Simulation summary

According to LDA, a Sc$_{3}$FeGa$_{3}$Sn$_{2}$(10$\bar{1}$0) slab in P$\bar{6}$2m, hexagonal (18.0 Å thick) (remark: doubtful: it includes the strain energy of another functional's geometry) has a surface energy of 1.21 J/m².
According to MACE-MPA-0 (machine-learned potential), the (11-20) surface of Zr3VIn2C2 in P3m1 (4.9 Å film) has a surface energy of 1.82 J/m².
According to r2SCAN, a NbIr$_{8}$(100) slab in I4/mmm, tetragonal (8.2 Å thick) has a surface energy of 3.18 J/m².
According to r2SCAN, a RhCu$_{4}$Al$_{5}$(110) slab in P4/m, tetragonal (4.6 Å thick) has a surface energy of 1.65 J/m².
According to r2SCAN, a Rh$_{6}$NiAl$_{5}$(010) slab in Cmmm, orthorhombic (12.6 Å thick) (remark: doubtful: it includes the strain energy of another functional's geometry) has a surface energy of 2.16 J/m².
At the vdW-DF-cx level, an InBiTe$_{2}$(11$\bar{2}$0) slab in R$\bar{3}$m, rhombohedral (6.7 Å thick) (remark: doubtful: it includes the strain energy of another functional's geometry) shows a surface energy of 0.55 J/m².
At the r2SCAN level, the (001) surface of Hf2CoN2 in I4/mmm (5.8 Å film) (remark: doubtful: the cells may be in different spin or electronic states, so their differences needn't come from the stated change) shows a surface energy of 1.35 J/m².
At the HSE06 level, a V$_{3}$Mo$_{2}$Ru(010) slab in Cmmm, orthorhombic (12.8 Å thick) (remark: doubtful: it includes the strain energy of another functional's geometry) shows a surface energy of 3.10 J/m².
According to HSE06, a Fr$_{2}$NaInF$_{6}$(110) slab in Fm$\bar{3}$m, cubic (9.5 Å thick) has a surface energy of 0.30 J/m².
At the r2SCAN level, the (100) surface of Zr3Cr2N5 in C2/m (4.4 Å film) (remark: doubtful: the cell isn't fully relaxed) shows a surface energy of 2.10 J/m².
According to LDA, a Ta$_{2}$PtPd$_{4}$(100) slab in C2/m, monoclinic (4.4 Å thick) (remark: doubtful: it includes the strain energy of another functional's geometry) has a surface energy of 2.69 J/m².
At the PBEsol level, an YTaN$_{2}$O(100) slab in Pnma, orthorhombic (8.5 Å thick) shows a surface energy of 1.76 J/m².
At the LDA level, an AgCd$_{2}$AlS$_{4}$(100) slab in I$\bar{4}$2m, tetragonal (8.6 Å thick) (remark: doubtful: it includes the strain energy of another functional's geometry) shows a surface energy of 0.80 J/m².
According to HISS, an In$_{4}$GeS$_{3}$(100) slab in I4/mmm, tetragonal (13.9 Å thick) (remark: doubtful: it includes the strain energy of another functional's geometry) has a surface energy of 0.33 J/m².
According to HSE06, a face-centered cubic Zr(110) slab (4.7 Å thick) (remark: doubtful: it includes the strain energy of another functional's geometry) has a surface energy of 1.68 J/m². Experiment gives Zr (α (hcp), P63/mmc) a mean surface energy of 1.9 J/m².
According to r2SCAN, the (010) surface of Zr2TiIr2In3 in Amm2 (6.4 Å film) has a surface energy of 1.93 J/m².